formula  symmetry  case  functional  remark  result
pair of neutral Fe and Ge atoms in vacuum  -  lowest electronic state obtained, classical binary collision, repulsive part of the potential only, energy in the centre-of-mass frame  scalar-relativistic LDA  not checked against measurements  elastic momentum-transfer cross section Qm at 100 eV 3.52 Å²; elastic momentum-transfer cross section Qm at 300 eV 2.23 Å²; elastic momentum-transfer cross section Qm at 1000 eV 1.16 Å²; elastic momentum-transfer cross section Qm at 3000 eV 0.593 Å²
Ge  -  Ge self-interstitial, spin-polarized, total moment 0 μB at charge state +2 and 1 μB at charge state +1  HISS  one charge is never the lowest (negative U); one vibration describes it poorly; such values missed their lab check  mean number of phonons emitted (Huang–Rhys factor) on relaxing in charge state +2 from the charge +1 geometry 63; ħω_eff, charge state q = +2, along the +2/+1 configuration coordinate 17 meV; ħω_eff, charge state q = +1, along the +2/+1 configuration coordinate 11 meV
amorphous mixed oxide of indium, gallium and zinc in the atomic proportions 4:2:3  -  In atom (neighbours O at 2.05, 2.16, 2.16, 2.21 and 2.38 Å; nearest metal Zn at 3.19 Å; 2.38 Å from the defect) at an O vacancy (charge +2; the missing O was bonded to 3 In and 1 Ga; nearest metals In at 2.0 Å, In at 2.4 Å, In at 2.7 Å, Ga at 2.9 Å and In at 3.2 Å)  LAK on r²SCAN geometries  such values missed their lab check, which had only other elements; a learned potential made the glass; the sign means little, as η is near 1  C_Q(¹¹⁵In) -272 MHz; EFG asymmetry parameter η 0.91
bare Ru(0001)  -  C atom (in C14H17Ru; bonded to 3 C and Ru; C-C 1.44 to 1.50 Å, C-Ru 2.18 Å) of the adsorbed product of the step Ru(EtCp)2 → C14H17Ru* + H* (Ru(EtCp)2 dissociates at a C-H bond of an ethyl's CH3), coverage 0.99 per nm²  PBEsol ΔSCF on r²SCAN+rVV10 geometries  not checked against measurements; the product may have lower forms  core-level C 1s binding-energy shift (relative to C bonded to 3 C and Ru in gaseous Ru(EtCp)2, after adding the adsorbate-free surface's work function) 0.45 eV
the gas-phase dissociative ionization e⁻ + ZrCl(NH2)3 → ZrCl(NH2)2⁺ + NH2 + 2 e⁻  -  -  PBE0-D3(BJ)//ωB97X-D3(BJ)  not checked against measurements  thermodynamic threshold (T = 0 K) 10.54 eV
uncovered (100) face of Si0.5Ge0.5, reconstructed into asymmetric dimers with primitive (2×2) periodicity  -  surface Si atom (bonded to 3 Ge, and to C of the adsorbate; 0.4 Å below the adsorbate-free surface's top heavy atom) beside reacted AlMe3 (split into C2H6Al (on Ge and Si) and CH3 (on Si)), adsorbed at a surface density of 0.82 × 10¹⁴ per cm²  r²SCAN+rVV10  one random arrangement of the alloy; other products may be lower  minimum bond distance r_min(Si–Ge) 2.39 Å; largest bond length d(Si–Ge) 2.44 Å; length of the Si-C bond to the adsorbed species 1.88 Å
cubic diamond (C)  -  diffusion of interstitial S, path: the lowest for long-range travel, charge 0  r²SCAN  -  barrier height for migration 4.01 eV
anatase-structured TiO2–ZrO2 ordered as a (001) superlattice  -  3 and 1 cation planes in turn, stress-free, space group C2, the ideal anatase cell's axes a ≤ b  GGA-PBEsol  the same calculation in PBEsol on the r2SCAN+rVV10 structure missed its lab check  a-axis high-frequency permittivity ε∞ 6.12; high-frequency relative permittivity ε∞ in the b direction 6.12; clamped-ion dielectric constant in the c direction 5.57
monoclinic HfO2  -  Sr substituting for Hf next to H at an interstitial site, spin-polarized, total moment 1 μB at charge state 0 and 0 μB at charge state -1  r²SCAN  one charge is never the lowest (negative U); such values missed their lab check  ħω_eff, charge state q = 0, along the 0/-1 configuration coordinate 24 meV; Franck–Condon relaxation energy in charge state -1 after a vertical transition from charge state 0 1.40 eV; mean number of phonons emitted (Huang–Rhys factor) on relaxing in charge state -1 from the charge 0 geometry 45; ħω_eff, charge state q = -1, along the 0/-1 configuration coordinate 27 meV; free-to-bound emission linewidth at 0 K (electron capture in charge state 0) 0.59 eV
a-Si3N4 with 4.3 NH2/nm² and 4.3 NH/nm²  -  bis(cyclopentadienyl)ruthenium adsorbed on a full inhibitor layer of acetylacetone (enol) (bound by Hacac + NH2* → C5H7O2* + NH3; 3.4 per nm²), less one molecule per cell,, surface cell area 1.16 nm²  transition-state theory on HSE06-D3(BJ)//r²SCAN+rVV10  not checked against measurements; one patch of a glass that a learned potential made; the slab has a lower form; with estimated vibrations  Arrhenius activation energy for molecular desorption (250 °C) 0.62 eV; log10 k_des (k_des in s⁻¹) for desorption of the intact molecule at 150 °C 8.9; log10 k_des (k_des in s⁻¹) for desorption of the intact molecule at 250 °C 10.3; log10 k_des (k_des in s⁻¹) for desorption of the intact molecule at 350 °C 11.3
PbNb3S6  P63/mcm  structure optimized with r2SCAN  LAK  -  product of bulk resistivity and electron mean free path for current along a, with constant mean free path 26.7 ×10⁻¹⁶ Ω m²; (ρ₀λ)_c, constant mean free path 612 ×10⁻¹⁶ Ω m²; resistivity × mean free path (constant MFP, based on direction-averaged conductivity) 39.1 ×10⁻¹⁶ Ω m²
dissociative electron attachment to gas-phase SnCl2Br yielding SnCl2⁻ + Br  -  -  B2GP-PLYP-D3(BJ)//ωB97X-D3(BJ)  not checked against measurements  thermodynamic threshold (T = 0 K) -0.28 eV
H + GeH4 → H2 + GeH3 (abstraction, gas phase)  -  -  ωB97X-D3(BJ)  -  d(Ge-H) for the reacting bond of reactant 1 1.53 Å; BO_Mayer(Ge–H) of the reacting bond in reactant 1 0.96; q(Ge) (Hirshfeld, reactant 1) 0.24 e
amorphous mixed oxide of indium, gallium and zinc in the atomic proportions 10:1:1  -  In atom (bonded to 6 O; 3.11 Å from the defect) at interstitial H (charge +1; as a hydroxyl; nearest metals In at 2.5 Å, In at 2.6 Å, In at 2.7 Å, In at 2.9 Å and In at 3.1 Å)  LAK on r²SCAN geometries  such values missed their lab check, which had only other elements; a learned potential made the glass; includes a lasting rearrangement of the glass  C_Q(¹¹⁵In) -209 MHz
reaction Mo(Cp)* → Mo(cyclo[CCHCHCHCH])* + H* on Mo(111)  -  -  optB88-vdW//rev-vdW-DF2  this method puts whole depositions too far uphill  energy of reaction with all species adsorbed separately 0.32 eV
amorphous InGaZnO4 quenched at 3 K/ps  -  Zn atom (bonded to 4 O; 3.66 Å from the defect) at an O vacancy holding one H (charge +1; as H on metal; the missing O was bonded to 1 Ga and 3 Zn; nearest metals Ga at 1.8 Å, Zn at 1.9 Å, Zn at 2.9 Å, Zn at 3.1 Å and Ga at 3.3 Å)  LAK on r²SCAN geometries  such values missed their lab check; a learned potential made the glass; includes a lasting rearrangement of the glass  zinc-67 quadrupolar coupling C_Q 11.0 MHz